DFT results

| crystal | symmetry | theory | formation enthalpy [eV per atom] | expt. |
|---|---|---|---|---|
| Ba$_{3}$Hf$_{2}$O$_{7}$ | I4/mmm, no. 139 | r2SCAN0 | -3.56 | - |
| MgAl$_{2}$Te$_{4}$ | I$\bar{4}$, no. 82 | r2SCAN | -0.72 | - |
| TiW$_{7}$ | P4/mmm, no. 123 | optB86b-vdW | -0.08 | - |
| TmPt$_{7}$Sn$_{2}$ | I4/mmm, no. 139 | r2SCAN | -0.70 | - |
| WMo$_{8}$ | I4/mmm, no. 139 | r2SCAN | 0.00 | - |
| Li4ZnTeO6 | C2 | r2SCAN | -1.89 | - |
| ZnInAsTe | Pmm2 | HSE06 | -0.44 | - |
| IrVO$_{5}$ | C2/c, no. 15 | r2SCANh | -1.55 | - |
| AgS | C2/m | r2SCAN+rVV10 | 0.05 | - |
| TiOSe | P2$_{1}$3, no. 198 | r2SCAN | -2.14 | - |
| KSrNb$_{2}$O$_{6}$F | Ima2, no. 46 | r2SCAN | -3.11 | - |
| ScInS3 | R-3 | r2SCAN+rVV10 | -1.46 | - |
| LaSc$_{3}$Se$_{6}$ | P2$_{1}$/m, no. 11 | r2SCAN | -2.04 | - |
| TaW$_{2}$ | I4/mmm, no. 139 | r2SCAN | -0.12 | - |
| Ca$_{3}$ScSi$_{8}$ | P$\bar{4}$m2, no. 115 | r2SCAN | -0.38 | - |
| V$_{3}$Te$_{4}$ | C2/m, no. 12 | r2SCAN+rVV10 | -0.60 | - |
| SrRh$_{3}$As$_{2}$ | Imma, no. 74 | r2SCAN | -0.73 | - |
| InSe$_{3}$ | P1, no. 1 | r2SCAN+rVV10 | -0.36 | - |
| rocksalt germanium monotelluride | - | r2SCAN+rVV10 | -0.02 | GeTe (R3m): formation enthalpy -7.8 kcal/mol (298 K) |
| AgMg$_{2}$GaS$_{4}$ | Pmn2$_{1}$, no. 31 | r2SCAN | -1.14 | - |
| Ca$_{3}$Ta$_{2}$O$_{8}$ | I4$_{1}$/a, no. 88 | r2SCAN | -3.31 | - |
| Ca$_{3}$CdO$_{4}$ | Imm2, no. 44 | HSE06 | -2.46 | - |
| Cu3TaTe2Se2 | Cmm2 | r2SCAN+rVV10 | -0.43 | - |
| O3-NaScO2 | R-3m | r2SCAN | -3.11 | - |